DFT results

At the HISS level, Y2I3 (C2/m, monoclinic) shows a computed largest energy gap near the Fermi level of 0.915 eV and a computed E_LUMO − E_HOMO of 0.915 eV.